- splitting of a free LaOBr molecule into neutral LaBr and O fragments: ωB97M-V//ωB97X-D3(BJ) (remark: not checked against measurements; a ground state's spin is unsure; spin-contaminated) bond cleavage energy at 0 K 7.67 eV
- the gas-phase dissociation Al(nPr)Cl2 → AlCl2 + nPr: B2GP-PLYP-D3(BJ)//ωB97X-D3(BJ) (remark: not checked against measurements) bond cleavage energy at 0 K 3.31 eV
- the gas-phase dissociation CdBr2 → CdBr + Br: PBE0-D3(BJ)//ωB97X-D3(BJ) (remark: not checked against measurements) bond cleavage energy at 0 K 3.39 eV
- gas-phase dissociation SeEtCl → SeCl + C2H5: r2SCAN-D4//ωB97X-D3(BJ) (remark: not checked against measurements) bond cleavage energy at 0 K 2.38 eV
- gas-phase dissociation GaMe(OtBu) → GaMe + OtBu: PBE0-D3(BJ)//ωB97X-D3(BJ) (remark: not checked against measurements) bond cleavage energy at 0 K 2.35 eV
- unimolecular gas-phase decomposition of Mo(CO)2(NO) to Mo(CO)(NO) + CO: CCSD(T)//ωB97X-D3(BJ) (remark: not checked against measurements; some of this molecule's thresholds have a large triples correction; spin-contaminated; a ground state's spin is unsure) bond cleavage energy at 0 K 1.54 eV
- unimolecular gas-phase decomposition of InH(OH) to InH + OH: CCSD(T)//ωB97X-D3(BJ) (remark: not checked against measurements) bond cleavage energy at 0 K 2.40 eV
- gas-phase dissociation Ni(CO)2(CNMe) → Ni(CO)2 + CNMe, CNMe: methyl isocyanide: B2GP-PLYP-D3(BJ)//ωB97X-D3(BJ) (remark: not checked against measurements) bond cleavage energy at 0 K 1.94 eV
- the gas-phase dissociation MoH2Cl → MoHCl + H: B2GP-PLYP-D3(BJ)//ωB97X-D3(BJ) (remark: not checked against measurements) bond cleavage energy at 0 K 2.40 eV
- unimolecular gas-phase decomposition of SnCl2(NH2) to SnCl2 + NH2: PBE0-D3(BJ)//ωB97X-D3(BJ) (remark: not checked against measurements) bond cleavage energy at 0 K 1.28 eV
- gas-phase dissociation Fe(CO)3(NCMe) → Fe(CO)2(NCMe) + CO, NCMe: acetonitrile: B2GP-PLYP-D3(BJ)//ωB97X-D3(BJ) (remark: not checked against measurements; spin-contaminated; a ground state's spin is unsure; an electronic state is unsure) bond cleavage energy at 0 K 1.98 eV
- gas-phase dissociation AlMeCl → AlCl + CH3: B2GP-PLYP-D3(BJ)//ωB97X-D3(BJ) (remark: not checked against measurements) bond cleavage energy at 0 K 1.44 eV